Ir4PdPt3 [I4/mmm] was studied in DFT-HSE06, where its bulk modulus K equals 322 GPa.
K3Ag2AuCl6 [C2/m] was studied in DFT-PBEsol, where its transverse elastic wave velocity in the polycrystal equals 0.690 km s⁻¹ and its θD^el equals 70.15 K.
Within GAM, ordered Mg0.5Zn0.5Se [#160] is found to have an enthalpy of formation of -0.67 eV atom⁻¹.
LuZnGa5 [#123] was studied in DFT-r2SCAN, where its cell volume per atom equals 18.3 Å³ per atom.